DFT results

| compound | space group | functional | heat of formation [eV/atom] |
|---|---|---|---|
| MgMoO<sub>3</sub> (magnesium molybdenum oxide) | P-1 | r²SCANh | -2.4 |
| Mg<sub>3</sub>Zr<sub>4</sub>N<sub>7</sub> (magnesium zirconium nitride) | R3m | r2SCAN meta-GGA | -1.6 |
| Ac<sub>3</sub>Co<sub>2</sub>Ni<sub>4</sub>B<sub>6</sub>C<sub>3</sub> | I4/mmm | GGA-PBEsol | -0.3 |
| V2W2MoO14 | Pmmn | r²SCAN+rVV10 | -2.3 |
| intermetallic TaW<sub>4</sub>Bi | P4/nmm | r2SCAN meta-GGA | 0.1 |
| KMgP (potassium magnesium phosphide) | P4/nmm | HSE06 hybrid DFT | -0.7 |
| intermetallic MgIn<sub>2</sub> | I4/mmm | r²SCAN+rVV10 | -0.1 |
| Hf<sub>2</sub>Zr<sub>2</sub>HgC<sub>3</sub>Bi<sub>2</sub> | P-3m1 | r2SCAN meta-GGA | -0.8 |
| Ba<sub>24</sub>CuHf<sub>5</sub>O<sub>36</sub> (barium copper hafnium oxide) | P-1 | r²SCAN0 | -3.0 |
| X2-Lu2SiO5 | C2/c | r2SCAN meta-GGA | -3.6 |
| Ir2CuP2Br | I4/mmm | r2SCAN meta-GGA | -0.5 |
| intermetallic Zr<sub>3</sub>Re<sub>5</sub>Co | R-3 | r2SCAN meta-GGA | -0.4 |